Computed values

Bi₃Ca₅F (I4/mcm), bismuth vacancy, Wyckoff site 8h, x = 0.34, y = 0.84, z = 0, growth conditions giving the lowest defect formation energy / r²SCAN+rVV10 with HSE06 band edges (remark: further charges may be stable) / energy of defect formation with the Fermi level at the gap centre 0.97 eV
BeCd₃Te₄ (P4̄3m), cadmium vacancy / r²SCAN+rVV10 with HSE06 band edges (remark: further charges may be stable) / (0/+2) thermodynamic transition level above the valence band edge 0.00 eV / (0/+2) thermodynamic transition level below the conduction band edge 2.09 eV / (−2/−1) thermodynamic transition level above the valence band edge 0.80 eV / (−2/−1) thermodynamic transition level below the conduction band edge 1.30 eV
Cu₄SiP₈ (I4₁/a), silicon vacancy / r²SCAN with HSE06 band edges / number of unpaired electrons in the -2 charge state 2 / number of unpaired electrons in the -3 charge state 1 / number of unpaired electrons in the -4 charge state 0.00
Ti₂PbO₅ (Pmmn), (011) face, outermost layer O, subsurface Pb / r2SCAN / energy of occupied surface states above the valence band maximum 0.46 eV / energy of the lowest unoccupied surface state below the CBM 0.30 eV / directionally averaged tensile surface stress 2.3 N/m